{"compound": "LaCuAuIn", "space_group": "F-43m", "method": "r2SCAN", "unscreened plasma energy of the conduction electrons [eV]": 4.50, "ħω of the lowest plasmon [eV]": 12.05, "plasmonic quality factor −ε1/ε2 at 633 nm": 0.93, "solar absorptance αs (opaque) [%]": 35, "visible light transmittance of a 10 nm film [%]": 40, "average imaginary part of the interband relative permittivity (800–2500 nm)": 52}
{"compound": "SrCdCl4", "space_group": "I41/a", "method": "r2SCAN+rVV10", "shortest Cd–Cl bond length [Å]": 2.49, "shortest Sr–Cl bond length [Å]": 2.96}
{"compound": "Ag5Hg4P8Cl5", "space_group": "C2/m", "method": "r2SCAN", "electron effective mass along b [m_0]": 0.25, "conduction-band effective mass 6° off the bc-plane normal [m_0]": 0.38, "effective mass of electrons at an angle of 6° to the crystallographic c axis [m_0]": 1.7}
{"compound": "TlInF3", "space_group": "I4/mmm", "method": "r2SCAN shifted to the HSE06 gap", "photon energy hν at the 1 per micron onset of direct absorption [eV]": 4.43, "theoretical optical absorption onset relative to Eg [eV]": 0.78, "photon energy hν at the 10 per micron onset of direct absorption [eV]": 4.47, "coefficient of direct absorption for 589 nm light [per μm]": 0.00, "ideal PCE at 0.5 μm absorber thickness (direct transitions only) [%]": 0.0}
{"compound": "K3PrBi2Se6", "space_group": "C2/m", "method": "r2SCAN+rVV10", "hole mass along the a-axis [m_0]": 0.69, "hole effective mass along [010] [m_0]": 0.71}
{"compound": "Sr3Ga3Si2", "space_group": "Cmcm", "method": "r2SCAN", "R(450 nm) [%]": 47, "R(550 nm) [%]": 43, "R(633 nm) [%]": 45, "R(650 nm) [%]": 44}
{"compound": "Cu6ZnSn", "space_group": "P-6m2", "method": "r2SCAN", "spectral width of the hyperbolic regime [eV]": 0.00, "average imaginary part of the interband relative permittivity (800–2500 nm)": 40}
{"compound": "Y2IrPt3Ge4", "space_group": "P-4m2", "method": "r2SCAN", "ε2^inter(3 eV)": 12, "ε2^inter(5 eV)": 8.1}
{"compound": "Li2Pb3Br8", "space_group": "C2/m", "method": "r2SCAN", "r2SCAN Eg w/o SOC [eV]": 3.32}
{"compound": "CaScAu2Ga2", "space_group": "P-3m1", "method": "r2SCAN", "density of states at the Fermi level with spin-orbit coupling [per eV per atom]": 0.38}
{"compound": "ZrMn3Ni12", "space_group": "P4/mmm", "method": "r2SCAN", "per-atom electron population of the occupied Zr(4d) states": 3.3, "barycentre of the filled part of the Zr 4d band referenced to the Fermi energy [eV]": -3.24, "per-atom electron population of the occupied Mn(3d) states": 5.7, "barycentre of the filled part of the Mn 3d band referenced to the Fermi energy [eV]": -2.61, "per-atom electron population of the occupied Ni(3d) states": 8.8, "barycentre of the filled part of the Ni 3d band referenced to the Fermi energy [eV]": -2.12}
{"compound": "C15H17ClN2", "space_group": "P-1", "method": "r2SCAN+rVV10", "energy offset between the first and second valence bands [eV]": 0.15}